According to Boltzmann equation in r²SCAN+D4, with Zr's mass set to 183.8, CdI2-type zirconium diselenide (temperature: 300, mass of: Zr, mass: 183.8) has a coherence fraction κ_C/(κ_P + κ_C) at room temperature from r2SCAN BTE calculations with one element's mass modified of 1.07 %, a Γ_4ph/Γ_total of heat-carrying phonons at room temperature (r2SCAN, BTE, mass of one element changed) of 6.5 %, a phonon mean free path at 50% cumulative lattice thermal conductivity at room temperature (BTE, r2SCAN, one element's mass changed) of 60.3 nm, a r2SCAN phonon thermal conductivity in the a direction at room temperature from Boltzmann transport theory with one element's mass artificially altered of 8.54 W/mK, a r2SCAN lattice thermal conductivity κ_lat in the b direction at room temperature from the Boltzmann transport equation with one element's mass altered of 8.54 W/mK and a κ_ph ∥ c (300 K, phonon BTE, DFT-r2SCAN, modified mass for one element) of 1.56 W/mK. At the DFT (r2SCAN) level, Ca3ErPd4 in Im-3m, #229 shows a shear modulus G of 30 GPa and a modulus of elasticity in tension of 79 GPa. At the DFT (r2SCAN) level, the (141) surface of GaAl2P3 in Imm2 shows a surface energy of 1.23 J m⁻². According to DFT (r2SCAN), CsFe2As2 in I4/mmm, #139 has a net spin moment of 0.00 μ_B/atom.